Task: estimate the r2SCAN result for ZrBa4N4 (space group P-1).
Answer: polaron mass for electrons 1.3 m_0

Task: estimate the r2SCAN+U result for NiMgO3 (space group R-3).
Answer: polaron mass for electrons 9.1 m_0 and hole polaron effective mass 7.2 m_0

Q: What does r2SCAN+rVV10 and r2SCAN give for lithium formate monohydrate (CH3LiO3)?
A: The polaron mass for electrons is 16 m_0.

Task: estimate the r2SCAN result for TiSn2O4 (space group P42/mbc).
Answer: polaron mass for electrons 3.6 m_0 and hole polaron effective mass 1.9 m_0